formula, space group, system, functional, N(E) within ~0.4 eV of E_F [states/eV per atom]
CuInNi2, "I-4m2, no. 119", -, HSE06 hybrid DFT, 0.383
IrSn, "Cmcm, no. 63", -, BEEF-vdW, 0.453
Ir3LaZn2, "P6/mmm, no. 191", "neutral native Zn interstitial (Zn_i), supercell of 36 atoms", HSE06 hybrid DFT, 0.448
Ag6InAl, P4/mmm, "Pb substituting for Ag (next to 8 Ag, 2 Al and 2 In), 1 in 24", OFR2, 0.294